Simulation summary

ωB97M-V/SMD//B3LYP-D4 gives hydrolysis of the Ge–O bond of GeF3-OSiH3 (a cluster model of SiGe oxide) in aqueous solution (3 further explicit waters, in pure water, associative path) (remark: this method missed its lab check) a gas-phase electronic part of the Gibbs energy barrier at 25 °C of -18.1 kJ/mol, a continuum solvation part of the Gibbs energy barrier at 25 °C of 66.8 kJ/mol, a zero-point part of the Gibbs energy barrier at 25 °C of -1.2 kJ/mol, a thermal enthalpy part of the Gibbs energy barrier at 25 °C of -1.0 kJ/mol and an entropic (-TΔS) part of the Gibbs energy barrier at 25 °C of 1.3 kJ/mol.
ωB97M-V/SMD//B3LYP-D4 gives H2SO4-facilitated water attack on cluster-modeled SiO2 (Si(OSiH3)2(OH)-OSiH3) with Si-O bond rupture in an aqueous medium (3 further explicit waters, etchant at 1 mol/L, its parts already together, associative path) (remark: this method missed its lab check) a gas-phase electronic part of the Gibbs energy barrier at 25 °C of -30.1 kJ/mol, a continuum solvation part of the Gibbs energy barrier at 25 °C of 39.6 kJ/mol, a zero-point part of the Gibbs energy barrier at 25 °C of 2.2 kJ/mol, a thermal enthalpy part of the Gibbs energy barrier at 25 °C of -3.4 kJ/mol and an entropic (-TΔS) part of the Gibbs energy barrier at 25 °C of 65.3 kJ/mol.
ωB97M-V/SMD//B3LYP-D4 gives the aqueous cleavage of the Si-C bond of Si(OH)3-CH2OH (a cluster model of a low-k film, as made or after a plasma) by F⁻ (3 further explicit waters, etchant at 1 mol/L, associative path) (remark: this method missed its lab check) a gas-phase electronic part of the Gibbs energy barrier at 25 °C of -21.0 kJ/mol, a continuum solvation part of the Gibbs energy barrier at 25 °C of 87.6 kJ/mol, a zero-point part of the Gibbs energy barrier at 25 °C of 10.2 kJ/mol, a thermal enthalpy part of the Gibbs energy barrier at 25 °C of -6.7 kJ/mol and an entropic (-TΔS) part of the Gibbs energy barrier at 25 °C of 69.3 kJ/mol.
ωB97M-V/SMD//B3LYP-D4 predicts that the wet-etch step in which aqueous HF2⁻ cleaves the SiC or SiCO model cluster SiF3-CH2SiH3 at the Si-C bond (3 further explicit waters, etchant at 1 mol/L, associative path) (remark: this method missed its lab check) has a gas-phase electronic part of the Gibbs energy barrier at 25 °C of 88.3 kJ/mol, a continuum solvation part of the Gibbs energy barrier at 25 °C of -48.8 kJ/mol, a zero-point part of the Gibbs energy barrier at 25 °C of 4.8 kJ/mol, a thermal enthalpy part of the Gibbs energy barrier at 25 °C of -2.7 kJ/mol and an entropic (-TΔS) part of the Gibbs energy barrier at 25 °C of 60.9 kJ/mol.
ωB97M-V/SMD//B3LYP-D4 predicts that the aqueous cleavage of the B-O bond of B(OH)2-OSi(OH)3 (a cluster model of borosilicate glass) by two HF (3 further explicit waters, etchant at 1 mol/L, its parts already together, associative path) (remark: this method missed its lab check) has a gas-phase electronic part of the Gibbs energy barrier at 25 °C of -24.8 kJ/mol, a continuum solvation part of the Gibbs energy barrier at 25 °C of 8.1 kJ/mol, a zero-point part of the Gibbs energy barrier at 25 °C of 6.5 kJ/mol, a thermal enthalpy part of the Gibbs energy barrier at 25 °C of -2.2 kJ/mol and an entropic (-TΔS) part of the Gibbs energy barrier at 25 °C of 60.0 kJ/mol.
ωB97M-V/SMD//B3LYP-D4 predicts that the aqueous cleavage of the Si-O bond of Si(NHSiH3)2(OH)-OSiH3 (a cluster model of silicon oxynitride) by HF (3 further explicit waters, etchant at 1 mol/L, associative path) (remark: this method missed its lab check) has a gas-phase electronic part of the Gibbs energy barrier at 25 °C of 3.8 kJ/mol, a continuum solvation part of the Gibbs energy barrier at 25 °C of -15.9 kJ/mol, a zero-point part of the Gibbs energy barrier at 25 °C of 7.6 kJ/mol, a thermal enthalpy part of the Gibbs energy barrier at 25 °C of -3.2 kJ/mol and an entropic (-TΔS) part of the Gibbs energy barrier at 25 °C of 60.4 kJ/mol.
ωB97M-V/SMD//B3LYP-D4 gives Si–O bond scission by the F⁻ ion in water for the SiH2(OSiH3)–OSiH3 cluster model of hydrogen silsesquioxane (HSQ) (3 further explicit waters, etchant at 1 mol/L, associative path) (remark: this method missed its lab check; rough, as its top isn't a saddle) a gas-phase electronic part of the Gibbs energy barrier at 25 °C of 138.9 kJ/mol, a continuum solvation part of the Gibbs energy barrier at 25 °C of -84.0 kJ/mol, a zero-point part of the Gibbs energy barrier at 25 °C of 9.0 kJ/mol, a thermal enthalpy part of the Gibbs energy barrier at 25 °C of 0.8 kJ/mol and an entropic (-TΔS) part of the Gibbs energy barrier at 25 °C of 53.2 kJ/mol.
ωB97M-V/SMD//B3LYP-D4 predicts that H3PO4-facilitated water attack on cluster-modeled SiGe (Ge(SiH3)(OH)2-SiH3) with Ge-Si bond rupture in an aqueous medium (3 further explicit waters, etchant at 1 mol/L, direct path with no adduct) (remark: this method missed its lab check; a lower path may exist; ωB97M-V's barriers for Ge and SiGe are far above those from measured etch rates) has a gas-phase electronic part of the Gibbs energy barrier at 25 °C of 178.1 kJ/mol, a continuum solvation part of the Gibbs energy barrier at 25 °C of -72.5 kJ/mol, a zero-point part of the Gibbs energy barrier at 25 °C of 7.6 kJ/mol, a thermal enthalpy part of the Gibbs energy barrier at 25 °C of -5.6 kJ/mol and an entropic (-TΔS) part of the Gibbs energy barrier at 25 °C of 67.0 kJ/mol.
ωB97M-V/SMD//B3LYP-D4 gives HF2⁻-mediated Ge–O bond scission in the GeO2 model cluster Ge(OH)2F-OGe(OH)3 in water (3 further explicit waters, etchant at 1 mol/L, associative path) (remark: this method missed its lab check) a gas-phase electronic part of the Gibbs energy barrier at 25 °C of 99.8 kJ/mol, a continuum solvation part of the Gibbs energy barrier at 25 °C of -66.4 kJ/mol, a zero-point part of the Gibbs energy barrier at 25 °C of -3.4 kJ/mol, a thermal enthalpy part of the Gibbs energy barrier at 25 °C of -1.5 kJ/mol and an entropic (-TΔS) part of the Gibbs energy barrier at 25 °C of 4.5 kJ/mol.
ωB97M-V/SMD//B3LYP-D4 gives the wet-etch step in which H3PO4 in water breaks the Si-O bond of the SiO2 cluster model Si(OH)2F-OSi(OH)3 (3 further explicit waters, etchant at 1 mol/L, associative path) (remark: this method missed its lab check) a gas-phase electronic part of the Gibbs energy barrier at 25 °C of -104.3 kJ/mol, a continuum solvation part of the Gibbs energy barrier at 25 °C of 72.8 kJ/mol, a zero-point part of the Gibbs energy barrier at 25 °C of 12.5 kJ/mol, a thermal enthalpy part of the Gibbs energy barrier at 25 °C of -9.9 kJ/mol and an entropic (-TΔS) part of the Gibbs energy barrier at 25 °C of 80.3 kJ/mol.
ωB97M-V/SMD//B3LYP-D4 gives NH3-facilitated water attack on cluster-modeled Al2O3 (Al(OH)2(H2O)-OAl(OH)2(H2O)) with Al-O bond rupture in an aqueous medium (3 further explicit waters, etchant at 1 mol/L, hydrolysis) (remark: this method missed its lab check; the metal has fewer neighbors than in many solids, so may react far more easily than its film; the metal may hold too few waters; ωB97M-V's barriers on metals are below measured ones; forms with a further bridge, which can be much lower, were left out) a gas-phase electronic part of the Gibbs energy barrier at 25 °C of 13.5 kJ/mol, a continuum solvation part of the Gibbs energy barrier at 25 °C of 22.3 kJ/mol, a zero-point part of the Gibbs energy barrier at 25 °C of -1.0 kJ/mol, a thermal enthalpy part of the Gibbs energy barrier at 25 °C of -3.0 kJ/mol and an entropic (-TΔS) part of the Gibbs energy barrier at 25 °C of 6.5 kJ/mol.
ωB97M-V/SMD//B3LYP-D4 predicts that Ge-H oxidation of Ge(GeH3)F2-H (Ge cluster model) by H2O2(aq) (3 further explicit waters, etchant at 1 mol/L, multistep oxidation) (remark: this method missed its lab check; probably too high, as this functional overestimates saddles with a long O-O bond; ωB97M-V's barriers for Ge and SiGe are far above those from measured etch rates) has a gas-phase electronic part of the Gibbs energy barrier at 25 °C of 38.9 kJ/mol, a continuum solvation part of the Gibbs energy barrier at 25 °C of 37.5 kJ/mol, a zero-point part of the Gibbs energy barrier at 25 °C of 2.3 kJ/mol, a thermal enthalpy part of the Gibbs energy barrier at 25 °C of -1.8 kJ/mol and an entropic (-TΔS) part of the Gibbs energy barrier at 25 °C of 57.1 kJ/mol.